| Formula | Space group | System | Method | Remark | Result |
|---|---|---|---|---|---|
| LaYBiTe | #160 | - | GGA-PBEsol | - | density of states within about 0.2 eV of the Fermi level 0.447 states/eV per atom; mean Fermi velocity 5.884 10⁵ m/s |
| Ca4HfNb3N8 | #166 | neutral Nb-site vacancy, supercell size: 32 atoms, reference: pure elements | optB88-vdW | doubtful: it includes the strain energy of another functional's geometry | formation energy 6.24 eV |
| FeNi5(010) surface | #65 | film 10.4 angstroms in thickness | GGA-PBEsol | - | magnetic moment 1.01 μB/atom |
| Mg3Y3RhPd2(10-10) surface | #189 | film 19.0 angstroms in thickness | PBEsol+DMFT | - | largest lasting moment of a d shell in the paramagnet 0.019 μB; largest instantaneous moment of a d shell 1.006 μB; mass enhancement of the quasiparticles 1.006 |
| ZrIrPdAl | F-43m | (110) surface, 9.0 Å film | r²SCAN+rVV10 | - | density of states within about 0.2 eV of the Fermi level 0.592 states/eV per atom |
| La4RuIr(100) surface | #65 | film 14.1 angstroms in thickness | r²SCAN+SOC | - | surface energy 0.72 J/m2 |
| Pd7GaAs2 | #139 | - | r²SCAN | - | formation energy -0.44 eV/atom |
| CaH2O2 | #164 | - | rVV10 | - | calculated widest gap near the Fermi level 3.998 eV; calculated gap between filled and empty levels 3.998 eV |
| YScTi2O7 | #5 | - | SevenNet-0 (machine-learned potential) | - | formation energy -3.35 eV/atom |
| HfZr4Zn | #123 | - | r²SCAN | - | lattice constant a 3.223 Å; lattice constant c 12.50 Å; density 7.784 g/cm³; mean distance to the nearest neighbour 3.042 Å; shortest distance between two atoms 2.906 Å |
| LaPdBi2 | #12 | - | HSE | - | density of states within about 0.4 eV of the Fermi level 0.441 states/eV per atom |
| NaAuGe | #44 | - | rev-vdW-DF2 | - | density of states within about 0.4 eV of the Fermi level 0.302 states/eV per atom |
| KCO2H | Cmcm | (010) surface, 10.2 Å film | HSE | - | electron affinity 1.44 eV |
| Fe2MnSnN | #123 | Cu at the Fe position, site fraction 1/12 | GGA-PBEsol | doubtful | lattice constant a 3.856 Å; lattice constant c 3.766 Å; mean distance from the doped site to its 2 nearest neighbours 1.994 Å; change in volume per atom -0.640 % |
| CsLiCdSe2 | #119 | - | GGA-PBEsol | - | calculated band gap 1.66 eV |
| In3Te2 | - | (11-20) film, about 9 Å thick, with Al for the outermost In | GGA-PBEsol | - | mean distance to the nearest neighbour 2.881 Å; height between the outermost atoms 6.778 Å; distance from a replaced site to the nearest atom of the rest of the film 2.684 Å |